Na2PdF4 (No. 14), mobile holes (h⁺) by r2SCAN + SOC -> thermoelectric power at 600 K and a carrier density of 1e+18 cm⁻³ 785 uV/K, thermoelectric power at 600 K and a carrier density of 1e+19 cm⁻³ 587 uV/K, thermoelectric power at 600 K and a carrier density of 1e+20 cm⁻³ 388 uV/K, thermoelectric power at 600 K and a carrier density of 1e+21 cm⁻³ 185 uV/K
AuAsO3 (No. 12), 300 K by r2SCAN -> third-order force as a percentage of the second-order force for classical thermal displacements 12, percent of heat-carrying phonon scattering due to four-phonon processes 10, wave-like tunneling share of κ_L in percent 1
AuScTe2 (No. 113) by r2SCAN+rVV10 (remark: without LO-TO splitting) -> highest-frequency Γ mode without LO–TO splitting 216 1/cm
ordered Mg0.5Cd0.5Te (No. 122), electrons in the conduction band by r2SCAN + SOC -> thermoelectric power at 900 K and a carrier density of 1e+18 cm⁻³ -410 uV/K, thermoelectric power at 900 K and a carrier density of 1e+19 cm⁻³ -221 uV/K, thermoelectric power at 900 K and a carrier density of 1e+20 cm⁻³ -85 uV/K
MnP4O11 (No. 14) by r2SCAN+U -> formation enthalpy -2.35 eV per atom
HgZn2Te3 (No. 9) by r2SCAN+rVV10 -> energy above the convex hull 4 meV/atom, cohesive energy per atom 2.34 eV per atom, density 6.57 g cm⁻³, DFT+SOC formation energy -0.405 eV per atom
B3 aluminum antimonide by r2SCAN and r2SCAN+rVV10 -> static dielectric constant ε_0 11.4; vs measured: static permittivity 11.21 (cubic)
LiCeO2 (No. 14), 300 K by r2SCAN+U -> third-order force as a percentage of the second-order force for classical thermal displacements 15, percent of heat-carrying phonon scattering due to four-phonon processes 10, wave-like tunneling share of κ_L in percent 21